DFT results

Formula; System; Method; Remark; Arrhenius activation energy of the gaseous product's desorption step, 250 °C [eV]; Decadic logarithm of the rate constant for release of the gaseous product from the surface in s⁻¹ at 250 °C
β-phase Si3N4(0001) covered by 6.0 OH and 6.0 NH per nm²; reaction Ru(tmm)(CO)3 → Ru(tmm)(CO)2* + CO (Ru(tmm)(CO)3 = tricarbonyl(trimethylenemethane)ruthenium), 1.50 nm² supercell, gas pressure 10 Pa; transition-state theory on rev-vdW-DF2//r2SCAN+rVV10; "not checked against measurements; the slab has a lower form; with estimated vibrations"; 0.16; 12.0